Calculated properties

At the PBEsol level, a 2D sheet of TiHf4Se10 (-1% equibiaxial in-plane strain) shows an electron affinity of 5.33 eV.
At the PBE level, a 2D sheet of TiMnCl6 (+2.4% equibiaxial in-plane strain) shows an electron affinity of 5.58 eV.
At the PBE+D3(BJ) level, a 2D sheet of gallium selenide (GaSe) (constrained to the GaTe lattice) shows an electron affinity of 5.28 eV.
At the PBE+rVV10L level, a 2D sheet of Ti3ZrS8 shows an electron affinity of 5.74 eV.
According to HSE06, a 2D sheet of ZnCdCl4 has an electron affinity of 3.01 eV.
According to HSE06@PBE, a sheet of InGaSSe (-0.5% biaxial strain in its plane) has an electron affinity of 4.15 eV.
At the r²SCAN level, a sheet of InS (+3.2% uniaxial strain in its plane, at right angles to a shortest lattice vector, other dimensions held) shows an electron affinity of 4.60 eV.
At the RPBE level, a 2D sheet of In2Cd2O5 shows an electron affinity of 6.51 eV.
At the rSCAN level, a sheet of WSe2 (+4% biaxial strain in its plane) shows an electron affinity of 4.37 eV.
At the HSE06@PBE level, a 2D sheet of Mo2S3Se (-1.2% equibiaxial in-plane strain) (remark: doubtful) shows an electron affinity of 3.84 eV.
According to r²SCAN, a 2D sheet of BiSnSbTe4 has an electron affinity of 4.15 eV.
At the r²SCAN level, a 2D sheet of Pb2SSe (uniaxially strained in-plane by -2%, normal to a shortest lattice vector) (remark: doubtful) shows an electron affinity of 2.76 eV.
According to HSE06@PBE, a sheet of Bi3SbTe6 has an electron affinity of 4.28 eV.
According to HSE06+D3(BJ), a 2D sheet of Ga2In2SeSTe2 (remark: doubtful) has an electron affinity of 3.59 eV.
According to PBEsol, a 2D sheet of ScGe2SbSe5 (-1.5% equibiaxial in-plane strain) (remark: doubtful) has an electron affinity of 3.99 eV.
At the LAK level, a 2D sheet of In8Te2Se5S shows an electron affinity of 3.77 eV.
At the PBEsol level, a 2D sheet of ReNbS4 (+2.4% equibiaxial in-plane strain) shows an electron affinity of 4.93 eV.
At the PBEsol+D3(BJ) level, a sheet of Bi2Se3 shows an electron affinity of 4.97 eV.
According to PBE0@PBE, a 2D sheet of thallium(I) iodide (TlI) (+1.5% equibiaxial in-plane strain) has an electron affinity of 2.00 eV.
According to PBE, a 2D sheet of Bi2Sb2SeS2Te3 has an electron affinity of 4.75 eV.
According to PBEsol+D3(BJ), a 2D sheet of ZnH2O2 has an electron affinity of 1.16 eV.
According to PBEsol, a sheet of MnBi2S2Te2 (remark: doubtful) has an electron affinity of 3.98 eV.
At the PBE level, a 2D sheet of GaIn4AlSe6 (remark: doubtful) shows an electron affinity of 4.34 eV.
According to HSE06@PBE, a 2D sheet of BiSbTe3 (uniaxially strained in-plane by +0.75%, normal to a shortest lattice vector) has an electron affinity of 4.11 eV.